First-principles data

## amorphous InGaZnO4, O atom (bonded to 1 Ga and 2 Zn; 2.77 Å from the defect) at an O vacancy (charge 0; the missing O was bonded to 1 In and 3 Zn; nearest metals Zn at 1.7 Å, Zn at 1.9 Å, In at 2.0 Å, Zn at 2.5 Å and Ga at 3.5 Å)
HSE06 on r2SCAN geometries results
remark: such values missed their lab check; a learned potential made the glass; it may ionize in a larger cell
¹⁷O quadrupole coupling constant (C_Q): 4.92 MHz